DFT results

## Mg<sub>5</sub>CrS<sub>6</sub> (C2/m, #12)
HSE06 hybrid DFT results
computed energy band gap: 2.08 eV

## LaMg<sub>3</sub>Ag<sub>4</sub> (R-3m, #166)
r2SCAN meta-GGA results
unscreened intraband plasma energy: 5.00 eV
minimum Drude plasma frequency over polarization directions: 4.22 eV
energy of the lowest-lying plasmon: 9.49 eV
localized surface plasmon resonance quality factor −ε<sub>1</sub>/ε<sub>2</sub> at 633 nm: 0.81
solar absorptance of an opaque sample: 28 %
luminous transmittance T<sub>lum</sub> for a 10 nm thin film: 32 %